Simulation summary

| Formula | Symmetry | Functional | Result |
|---|---|---|---|
| RhNiAgF₆ | P4₂nm | HSE06 | high-frequency dielectric constant 2.98; index of refraction (n) 1.73; birefringence 0.007; reflectivity below the band gap 0.071; αe 11.2 Å³ per formula unit |
| Sr₅As₃O₁₂F | P6₃/m | r2SCAN | high-frequency dielectric constant 2.86; lattice contribution to the permittivity ε_latt 6.70; index of refraction (n) 1.69; birefringence 0.004; reflectivity below the band gap 0.066; αe 29.3 Å³ per formula unit |